Calculated properties

Q: What does r2SCAN give for orthorhombic LaCoAl4 in Pmma, No. 51?
A: The density is 4.68 g/cm³, the energy above competing phases is -3 meV/atom, the cohesive energy is 4.34 eV/atom and the states at Fermi level is 0.20 per eV per atom.
In the lab, LaCoAl4 (Pmma) shows a density of 4.61 g/cm³ (orthorhombic).

Q: What does r2SCAN give for tetragonal Zr5TcZn4 in P4/mmm, No. 123?
A: The density is 7.41 g/cm³, the energy above competing phases is -2 meV/atom, the cohesive energy is 4.43 eV/atom and the states at Fermi level is 0.33 per eV per atom.

Task: estimate the r2SCAN result for orthorhombic CaTi2SnO6 in Amm2, No. 38.
Answer: density 4.54 g/cm³ and cohesive energy 6.14 eV/atom

Task: estimate the r2SCAN result for Sr2GaSn3 in P63/mmc.
Answer: density 5.36 g/cm³, cohesive energy 3.26 eV/atom and states at Fermi level 0.332 per eV per atom

Task: estimate the r2SCAN result for tetragonal Mg3Ni in P42/mnm, No. 136.
Answer: density 2.79 g/cm³, energy above competing phases 36 meV/atom, cohesive energy 2.50 eV/atom and states at Fermi level 0.56 per eV per atom

Task: estimate the r2SCAN result for ErMg3Ni8 in R3m.
Answer: density 7.40 g/cm³, energy above competing phases 13 meV/atom and states at Fermi level 1.02 per eV per atom

Task: estimate the r²SCAN+U+rVV10 result for triclinic (NH4)2Ni(H2P2O7)2·2H2O in P-1, No. 2.
Answer: density 2.28 g/cm³ and energy above competing phases -2 meV/atom

Q: What does r2SCAN give for orthorhombic iron tetraboride?
A: The density is 4.63 g/cm³, the energy above competing phases is 14 meV/atom, the cohesive energy is 5.98 eV/atom and the states at Fermi level is 0.29 per eV per atom.